[HISS] intermetallic CdCuAg4 [C2/m] (remark: without LO-TO splitting): highest Γ-point phonon frequency = 167 cm⁻¹
[PBEsol] magnesium nitride (Mg3N2) [P6_3/mmc], biaxially strained by -2.25% in the (0001) plane: strain energy per atom = 11.83 meV/atom, avg. in-plane stress (+ = tension) = -7.019 GPa